With r²SCAN+rVV10, we obtain for the reaction Ga(HCOO)2* + F* + HCOOH(g) → Ga(HCOO)3* + HF(g) at a top Ga atom (originally bonded to 6 F) on GaF3 (01-12) facet at its site of sixfold coordination (2.01 nm² cell) (remark: not checked against measurements; a state may be metastable) an energy change on ligand uptake of -0.02 eV.

With r²SCAN+rVV10, we obtain for the reaction Al(Me2amd)* + F* + H(Me2amd)(g) → Al(Me2amd)2* + HF(g) (Me2amd = N,N'-dimethylacetamidinate) at a top Al atom (originally bonded to 6 F) on 6-fold site of α-AlF3(01-12) (1.92 nm² cell) (remark: not checked against measurements; a state may be metastable) an energy change on ligand uptake of 1.69 eV.